At the r2SCAN+U level, TcFeF7 (No. 2) shows an energy above competing phases of 75 meV/atom.

At the HSE06 hybrid DFT level, TiPa2BaN5 (No. 71) shows a density of 9.19 g/cm³.

According to r2SCAN meta-GGA, ThMn7O12 (No. 204) (remark: the magnetic order is undecided) has a largest atomic moment of 3.55 μB, a magnetisation of 1.61 T, a size of the spin polarisation at Fermi level of 100 % and a lead of parallel spins over the best other order of 1 meV per magnetic atom.

At the HSEsol level, Ag2TeSe2S (No. 14) shows a computed band gap of 1.24 eV.

At the r2SCAN+rVV10 level, Al2K2As2O7 (No. 8) shows a bulk modulus of 36 GPa.

According to r2SCAN meta-GGA, Al2ZnCo (No. 123) has a volume of 13.3 Å³ per atom.

According to GGA-PBE, VMnOF4 (No. 9) has a computed least direct gap of 0.77 eV.

At the r2SCAN+U level, VTl2Cl5 (No. 123) shows a volume of 29.2 Å³ per atom.